Calculated properties

formula & symmetry & system & functional & result \\
\hline
TiNb & - & (110) slab, thickness ~14 Å, Zn replacing the outermost Nb atoms & LDA & DOS near E$_{F}$ (about ±0.2 eV) 1.527 states/eV per atom \\
Mg6Ir2Rh & - & (0001) film, about 8 Å thick (on the ordered crystal's own axes), with Hg for the outermost Mg & BLYP & DOS near E$_{F}$ (about ±0.2 eV) 0.449 states/eV per atom \\
Ni$_{2}$SnSb(001) slab & Pmmn & t$_{film}$ = 13.5 Å & r2SCAN & DOS near E$_{F}$ (about ±0.2 eV) 0.557 states/eV per atom \\
Y$_{2}$IrNi(110) slab & Fm$\bar{3}$m & t$_{film}$ = 11.9 Å & PBEsol & DOS near E$_{F}$ (about ±0.2 eV) 0.565 states/eV per atom \\
NiSbAs & Pmn21 & (100) surface, 9.3 Å film & WC & DOS near E$_{F}$ (about ±0.2 eV) 0.476 states/eV per atom \\
VSe2 & P-6m2 & sheet, 2 layers & optB88-vdW & DOS near E$_{F}$ (about ±0.2 eV) 0.318 states/eV per atom; spin polarization P close to the Fermi level -64.76 %; largest local magnetic moment (spin contribution) 1.004 μ_B \\
ZrCo$_{2}$P$_{2}$ & - & (100) slab, ≈7-Å-thick layer, indices in the ordered crystal's lattice basis & HSE12 & DOS near E$_{F}$ (about ±0.2 eV) 0.241 states/eV per atom; spin polarization P close to the Fermi level 16.41 %; largest local magnetic moment (spin contribution) 1.405 μ_B \\
Y4HfN5 & I4/m & - & HSE12s & DOS near E$_{F}$ (about ±0.2 eV) 0.124 states/eV per atom \\